monoclinic hafnium(IV) oxide [P21/c], Cd_Hf, total magnetic moment 1 μB for q = +1 and 0 μB for q = 0 | HISS (remark: the same atoms are lower as another defect; such values missed their lab check) | vertical emission energy for radiative electron capture at charge state +1: 3.98 eV